Computed values

crystal	space group	case	theory	remark	equilibrium activation energy Q for diffusion via Ta vacancies in the Ta-rich limit, measured from its lowest-energy site [eV]	activation energy for Ta-vacancy-mediated diffusion at equilibrium under N-rich conditions, referenced to the most stable site [eV]
N1 Ta1	#189	Cu impurity, rich limits set by the pure elements or spontaneous vacancies, ignoring other compounds	optB86b-vdW on r²SCAN geometries	the same calculation in r2SCAN missed its lab check; may not be converged with the cell's size; this route is in doubt	6.70	4.02
N1 Ta2	#162	Cr impurity, rich limits set by the pure elements or spontaneous vacancies, ignoring other compounds	optB86b-vdW on r²SCAN geometries	the same calculation in r2SCAN missed its lab check	5.28	3.74